We ran vdW-DF-cx on ZnCdSnGeAs4 (P1) (remark: doubtful: it includes the strain energy of another functional's geometry) and found that its energy of mixing ΔE_mix (reference states: ZnCdGe2As4 and ZnCdSn2As4, both in space group P1) is 5.770 meV atom⁻¹.